* Ba5Sb2Te5F6 in P4mm: rev-vdW-DF2 volume per atom 27.7 Å3/atom